First-principles data

formula & space group & method & result \\
\hline
Cu$_{8}$Ni & I4/mmm, tetragonal & DFT-LDA & mean density of states in a window of roughly ±0.2 eV centred on E$_{F}$ 0.341 states/eV per atom \\
YRh2Sn & I4/mmm & r²SCAN & mean density of states in a window of roughly ±0.2 eV centred on E$_{F}$ 0.370 states/eV per atom; avg. Fermi velocity v$_{F}$ 5.760 10⁵ m/s \\